DFT results

Formula  Case  Method  Remark  d(Si–N) between the attacked and leaving atoms [angstrom]  Separation between the Si under attack and the incoming molecule's Br [angstrom]  Separation between the incoming molecule's Br and the transferred H [angstrom]  Internuclear distance r from the migrating H to the leaving-group N [angstrom]
amorphous-phase Hf₂Si₂O₅N₂  reaction Si-N + HBr → Si-Br + H-N of one molecule with one Si-N bond, at one 1.78 Å bond picked for a low transition state, with the attacked Si bonded to 2 O and 2 N, and the leaving N to 1 Si and 3 Hf at angles of 98°, 112° and 136° to the bond, with the molecule beside it, before it reacts  r2SCAN+rVV10  a learned potential made the glass; other bonds change too  1.77  4.48  1.45  3.32